Computed values

Within r²SCAN+rVV10, Ba2SnTe2S2 [P21/m] is found to have a rms displacement at 298 K (Te, a) of 0.136 Å, a rms displacement at 298 K (Te, b) of 0.170 Å, a rms displacement at 298 K (Te, c) of 0.116 Å, a rms displacement at 298 K (S, a) of 0.123 Å, a rms displacement at 298 K (S, b) of 0.108 Å and a rms displacement at 298 K (S, c) of 0.123 Å.
Ba3Mg2Sb4 [C2/m] was studied in r²SCAN+rVV10, where its rms displacement at 298 K (Sb, a) equals 0.106 Å, its rms displacement at 298 K (Sb, b) equals 0.113 Å and its rms displacement at 298 K (Sb, c) equals 0.107 Å.
Within r²SCAN+U and HSE06, InV3O8 [P1] (remark: signs depend on the cell's orientation) is found to have a piezoelectric stress coefficient (e11) of -1.32 C/m², a piezoelectric stress coefficient (e12) of -0.10 C/m², a piezoelectric stress coefficient (e13) of 0.21 C/m², a piezoelectric stress coefficient (e14) of 0.00 C/m², a piezoelectric stress coefficient (e15) of 0.24 C/m² and a piezoelectric stress coefficient (e16) of 0.13 C/m².
ordered SrW0.5Mo0.5O3 [P21/c] was studied in r²SCAN+U and HSE06, where its highest polar longitudinal frequency equals 739 cm-1.
Within r²SCAN+rVV10, VSb3Se8 [R-3m] (at 600 K) is found to have a frequency below which heat is carried (50%) of 39 cm-1 and a frequency below which heat is carried (90%) of 88 cm-1.
Within DFT-r2SCAN, Li3As [P63/mmc] is found to have a highest polar longitudinal frequency of 453 cm-1.
Within DFT-r2SCAN, ottemannite Sn2S3 is found to have a rms displacement along one axis (S, 0 K) of 5.3 pm, a rms displacement along one axis (S, 300 K) of 10.8 pm, a rms displacement along one axis (Sn, 0 K) of 4.3 pm and a rms displacement along one axis (Sn, 300 K) of 11.9 pm.
Ag2S2O7 [P-1] was studied in DFT-r2SCAN, where its mean on site force constant (Ag) equals 42 N/m, its mean on site force constant (S) equals 1183 N/m and its mean on site force constant (O) equals 363 N/m.
In the lab, K5ThF9 (phase not stated) shows a refractive index of 1.397 (at 589 nm, least principal value). K5ThF9 [Cmc21] was studied in DFT-HSE06, where its electronic permittivity equals 2.00, its refractive index equals 1.42, its birefringence equals 0.013, its reflectance below the gap equals 0.030 and its electronic polarisability equals 15.8 Å³ per formula unit.
Within DFT-HSE06, LaTiSbO6 [P-31c] is found to have an electronic permittivity of 3.96, a refractive index of 1.99, a birefringence of 0.151, a reflectance below the gap of 0.110 and an electronic polarisability of 14.5 Å³ per formula unit.
Within DFT-r2SCAN, BiGa3(BO3)4 [R32] is found to have a strongest infrared line of 1222 cm-1, a strongest infrared line's intensity of 4954 km/mol, a total infrared intensity of 18598 km/mol and a highest polar longitudinal frequency of 1428 cm-1.
defect chalcopyrite HgGa2Te4 was studied in r²SCAN and r²SCAN+rVV10 (remark: signs depend on the cell's orientation), where its Pockels coefficient (r41) equals -7.09 pm/V, its Pockels coefficient (r63) equals -5.89 pm/V, its Pockels coefficient (r51) equals 1.40 pm/V and its Pockels coefficient (r13) equals 1.18 pm/V.
Experiment gives YbI2 (P-3m1) a density of 5.8 g/cm³ (hexagonal). YbI2 [P-3m1] was studied in r²SCAN+rVV10, where its energy above hull equals 0.0 meV/atom, its cohesive energy equals 3.46 eV/atom, its density equals 6.05 g/cm³ and its formation energy with spin-orbit coupling equals -1.687 eV/atom.
KNa2BN2 [I4/mmm] was studied in DFT-r2SCAN, where its energy above hull equals 0.0 meV/atom, its cohesive energy equals 3.78 eV/atom and its density equals 2.26 g/cm³.
Within DFT-r2SCAN, ordered Mg0.25Zn0.75S [P-43m] is found to have a mean static permittivity of 8.0, a mean polar phonon of 44 meV and a mean phonon of 28 meV.
MgGaAlO4 [P4122] was studied in DFT-r2SCAN (remark: without LO-TO splitting), where its highest zone-center phonon equals 785 cm-1.
P-type carriers in CaYCuTe2Se [Cmcm] was studied in r²SCAN with spin–orbit coupling (remark: The undoped crystal's own electrons and holes change the coefficient by 10 μV/K or more up to 10¹⁹ per cm³ at 900 K, and the second set's often at heavier doping and lower temperature too. Those values hang on the gap, and on giving electrons and holes the same relaxation time. r2SCAN usually makes a gap too narrow. HSE06 gives these bands a gap of 1.01 eV), where its highest power factor over relaxation time (300 K) equals 4.6 ×10¹⁰ W/(m K² s), its highest power factor over relaxation time (600 K) equals 14 ×10¹⁰ W/(m K² s) and its highest power factor over relaxation time (900 K) equals 24 ×10¹⁰ W/(m K² s).
Cs3Re3S4I4 [Fm-3m] was studied in r²SCAN+rVV10, where its mean on site force constant (Cs) equals 22 N/m, its mean on site force constant (Re) equals 549 N/m, its mean on site force constant (S) equals 181 N/m and its mean on site force constant (I) equals 45 N/m.
Within r²SCAN+rVV10, InAlTe3 [Cc] (at 600 K) is found to have a cubic forces at classical thermal displacements percent of harmonic of 27, a four phonon percent of heat carrying phonons scattering of 18 and a tunnelling percent of conductivity of 6.
Within r²SCAN+rVV10 and r²SCAN, YAgTeS [R-3m] is found to have a mean longitudinal polar phonon of 25 meV.
Within DFT-r2SCAN, TbMoB4 [Pbam] (at 300 K) is found to have a median free path (heat carriers) of 250 nm, a median speed (heat carriers) of 4.3 km/s and a median lifetime (heat carriers) of 53 ps.
Within DFT-r2SCAN, Zr3GeO [Cmcm] is found to have a mean on site force constant (Zr) of 181 N/m, a mean on site force constant (Ge) of 173 N/m and a mean on site force constant (O) of 129 N/m.
Within DFT-r2SCAN, Cu2(PO4)F [C2/c] is found to have a rms displacement along one axis at 0 K (Cu) of 0.045 Å, a rms displacement along one axis at 0 K (P) of 0.038 Å, a rms displacement along one axis at 0 K (O) of 0.057 Å and a rms displacement along one axis at 0 K (F) of 0.066 Å.
Within HSE06 with spin–orbit coupling, electrons in Se2S [P1] is found to have a Seebeck coefficient at 900 K (doping 1e+18 per cm³) of -621 μV/K, a Seebeck coefficient at 900 K (doping 1e+19 per cm³) of -423 μV/K, a Seebeck coefficient at 900 K (doping 1e+20 per cm³) of -232 μV/K and a Seebeck coefficient at 900 K (doping 1e+21 per cm³) of -88 μV/K.
Within DFT-r2SCAN, LaCu3S3 [P-31m] (at 300 K) is found to have a median free path (heat carriers) of 19 nm, a median speed (heat carriers) of 2.3 km/s and a median lifetime (heat carriers) of 7.7 ps.
CsPt2Se3 [R-3m] was studied in HSE06 with spin–orbit coupling, where its undoped Seebeck coefficient with scattering by density of states (900 K) equals -876 μV/K.
Ag2ZnGeS4 [Pmn21] was studied in DFT-r2SCAN, where its static dielectric constant equals 8.9.
Lu2ZnO4 [C2/m] was studied in DFT-r2SCAN, where its strongest infrared line equals 270 cm-1, its strongest infrared line's intensity equals 645 km/mol, its total infrared intensity equals 4447 km/mol and its highest polar longitudinal frequency equals 753 cm-1.
MgCdGe2As4 [I-4] was studied in HSE06 with spin–orbit coupling, where its undoped conductivity over relaxation time (600 K) equals 5.6e-05 ×10¹⁸ per Ω m s and its undoped conductivity over relaxation time (900 K) equals 0.0040 ×10¹⁸ per Ω m s.
ZnSiAsP [Cc] was studied in DFT-r2SCAN (remark: signs depend on the cell's orientation), where its second-harmonic coefficient (d31) equals -66.3 pm/V, its second-harmonic coefficient (d32) equals 66.3 pm/V, its second-harmonic coefficient (d11) equals 12.2 pm/V, its second-harmonic coefficient (d13) equals -2.49 pm/V, its second-harmonic coefficient (d12) equals -2.05 pm/V and its second-harmonic coefficient (d33) equals 0.59 pm/V.
Ba5Y8Mn4O21 [I4/m] was studied in r²SCAN+U, where its rms displacement along one axis at 0 K (Ba) equals 0.038 Å, its rms displacement along one axis at 0 K (Y) equals 0.034 Å, its rms displacement along one axis at 0 K (Mn) equals 0.041 Å and its rms displacement along one axis at 0 K (O) equals 0.060 Å.
Within PBEsol with spin–orbit coupling, Ca2MgPt2 [Immm] is found to have a highest phonon energy of 41 meV.